Simulation summary

formula  symmetry  method  remark  ΔH_mix relative to RhBiS (P213) and RhPS (P213) [meV/atom]
Rh4Bi3PS4  R3  PBE0  doubtful: it includes the strain energy of another functional's geometry  76.71
Rh₂BiPS₂  P2₁  SCAN+rVV10  doubtful: it includes the strain energy of another functional's geometry  107.7